Computed values

We ran RS-DDH on CaSnCl4 (No. 12) (under biaxial strain of +3.6% in the (100) plane) and found that its theoretical smallest direct gap is 4.746 eV. Measurements on Ge (Fd-3m) find a shear modulus of 54.8 GPa and a Young's modulus of 130.3 GPa (298 K, quasi-isotropic). When Ge (P43212) is calculated with GFN1-xTB (tight binding), the Voigt–Reuss–Hill shear modulus is 38.23 GPa, the modulus of elasticity (Hill average) is 94.30 GPa, the second-order elastic constant C11 is 137.2 GPa, the second-order elastic constant C12 is 32.43 GPa, the second-order elastic constant C13 is 32.17 GPa and the second-order elastic constant C33 is 79.44 GPa. We ran HSE06 hybrid DFT on Cd2Ga2O5 (No. 160) and found that its theoretical smallest direct gap is 1.417 eV. When In6N2P3Sb (No. 6) is calculated with HSE06 hybrid DFT (remark: doubtful: it includes the strain energy of another functional's geometry), the ΔH_f is -0.01 eV/atom. When cadmium metagermanate (No. 167) is calculated with LDA (VWN), the electron band mass is 0.18 m0. We ran MACE-MPA-0 (machine-learned potential) on Mn2NiMoO6 (R3) and found that its cell volume per atom is 11.4 Å3/atom. We ran RPA@r2SCAN on LiScNiSi (No. 216) and found that its ΔH_f is -0.62 eV/atom. We ran HSE06 hybrid DFT on Ba2GaO4 (No. 139) and found that its frequency of the lowest Γ-point optical mode (negative values denote imaginary frequencies) is 51.45 cm^-1. We ran HSE06+D3 on POF (No. 4) (uniaxially strained by +1.2% along [001]) and found that its longest O bond length in the first coordination shell is 1.642 Å. When ZnCdMnNbO6 (No. 1) (↑↓↑↓ spin stacking of (001) planes) is calculated with HISS, the cell volume per atom is 11.1 Å3/atom. When Mn6Fe3Co2Ni (No. 8) (Cm ordering, 67% unlike pairs) is calculated with r2SCAN meta-GGA, the electronic DOS in a window of about ±0.4 eV centered on the Fermi energy is 1.272 states/eV per atom. We ran HSE06 hybrid DFT on Lu3ZrAs4 (No. 65) and found that its theoretical energy band gap is 0.00 eV. We ran DFT (PBEsol) on W3Mo2 (Fmmm) and found that its electronic DOS in a window of about ±0.2 eV centered on the Fermi energy is 0.531 states/eV per atom. We ran r2SCAN meta-GGA on Ca2CN2H2 (No. 164) and found that its reciprocal of the direction-averaged inverse hole effective mass is 1.417 m0, its Voigt–Reuss–Hill shear modulus is 18.10 GPa, its modulus of elasticity (Hill average) is 49.28 GPa, its second-order elastic constant C11 is 95.73 GPa and its second-order elastic constant C12 is 30.70 GPa. We ran DFT (PBEsol) on MnWP2 (No. 194) and found that its Θ_D (elastic) is 530.5 K. When Hf2FePtSb2 (No. 122) (under biaxial strain of -2.4% in the (001) plane) is calculated with AK13, the reciprocal of the direction-averaged inverse hole effective mass is 1.461 m0.